Within RPBE, tetragonal intermetallic TaRhRu2 in P4/mmm is found to have a formation energy from the elements of -0.33 eV per atom.

rock-salt nickel hydride was studied in SevenNet-0 (machine-learned potential), where its formation energy from the elements equals -0.08 eV per atom. Measurements on NiH (Fm-3m) find a formation enthalpy of -4.4 kJ/mol.

hexagonal zirconium tungsten germanide (ZrWGe2) in P-6m2 was studied in r2SCAN meta-GGA, where its formation energy from the elements equals 0.02 eV per atom.

cubic zirconium niobium nitride (Zr3NbN4) in Pm-3m was studied in GGA-PBE, where its formation energy from the elements equals -1.56 eV per atom.